Calculated properties

Task: estimate the r2SCAN meta-GGA result for tetragonal K3TaO8 in I-42m ((001) biaxial strain, ε = +0.75%).
Answer: calculated band gap 3.95 eV

Q: What does PET-MAD-S 1.6+D3(BJ) (machine-learned potential) give for rhombohedral CuHFCl in R3m ((0001) biaxial strain, ε = +1%)?
A: The energy relative to the unstrained cell is 0.954 meV/atom and the mean in-plane stress, positive in tension is 0.920 GPa.

Q: What does MACE-MPA-0 (machine-learned potential) give for trigonal TaSi2C3 in P3m1?
A: The elastic constant C44 is 57.25 GPa, the Poisson's ratio (Hill average) is 0.312, the longitudinal speed of sound in a polycrystal is 6.663 km/s, the transverse speed of sound in a polycrystal is 3.481 km/s and the elastic Debye temperature is 508.8 K.

Task: estimate the HSE06@PBE result for trigonal Zn6S5Se in P3m1 ((0001) biaxial strain, ε = -0.75%).
Answer: calculated band gap 2.72 eV

Task: estimate the GW (G0W0 from PBE) result for cubic strontium difluoride in Fm-3m ((110) biaxial strain, ε = -1.6%).
Answer: calculated band gap 10.22 eV

Task: estimate the optB88-vdW result for monoclinic hafnium(IV) oxide (uniaxial [001] strain of -3%, laterally clamped).
Answer: mean electron effective mass 1.38 m_e

Q: What does GGA-PBE give for cubic CrIr3 in Pm-3m?
A: The calculated band gap is 0.00 eV.

Task: estimate the DFT-LDA result for MoReTe4 in P-6m2 (at 8 GPa).
Answer: calculated band gap 0.00 eV

Q: What does PBE+D4 give for hexagonal InGaS2 in P-6m2?
A: The lowest optical phonon at the zone centre (negative if imaginary) is 17.36 cm⁻¹.

Task: estimate the mBJ result for trigonal MgSc2HfO6 in P-3m1 (lattice parameters set to MgAl2HfO6 values).
Answer: mean electron effective mass 0.98 m_e

Task: estimate the GGA-PBE result for monoclinic Ni3Sn2Sb2 in C2/m.
Answer: shortest distance from Sb to its first shell of neighbours 2.540 Å and longest distance from Sb to its first shell of neighbours 2.744 Å

Task: estimate the GGA-PBEsol result for cubic TaZn2 in Fd-3m (uniaxial strain ε = +1% along [111]).
Answer: volume 14.4 Å³/atom